First-principles data

With r²SCAN, we obtain for AlZn3 (P4/mmm, #123) a resistivity at 300 K of a square wire 8 nm wide in r2SCAN of 10.0 μΩ cm. With r²SCAN, we obtain for AlZn6Cu6 (I4/mmm, #139) a resistivity at 300 K of a square wire 8 nm wide in r2SCAN of 13.2 μΩ cm. With r²SCAN, we obtain for Ti4B4CN (R-3m, #166) a resistivity at 300 K of a square wire 8 nm wide in r2SCAN of 29.2 μΩ cm. With r²SCAN, we obtain for Ge3Te4 (R-3m, #166) a resistivity at 300 K of a square wire 8 nm wide in r2SCAN of 68.7 μΩ cm.